## C vacancy (V_C) near the SiO2/4H-SiC(1-100) interface, 2.1 Å into the 4H-SiC from interface 2, at a site bonded to 4 Si
r²SCAN results
remark: one site in one model; the defect moves or rebonds away from this site; the same calculation in HSE06 missed its lab check
Hubbard U of the defect level, U_eff, with q = +1 as the middle charge state: 0.73 eV
Hubbard U of the defect level, U_eff, with q = 0 as the middle charge state: 0.28 eV

## interstitial O near the interface of SiO2 on the polar faces of Al0.25Ga0.75N, 0.3 Å into the amorphous SiO2 from interface 2, the N face, (000-1), of Al0.25Ga0.75N against SiO2, bonded to 1 Ga + 1 O + 1 Si at charge +2, bonded to 1 Ga + 1 Si at charge -2
TASK results
remark: one site in one model; the defect moves or rebonds away from this site; not converged with the cell's size; an unsure charge correction; its depth differs with its charge; the same calculation in HSE06 missed its lab check
Hubbard U of the defect level, U_eff, with q = -1 as the middle charge state: -2.10 eV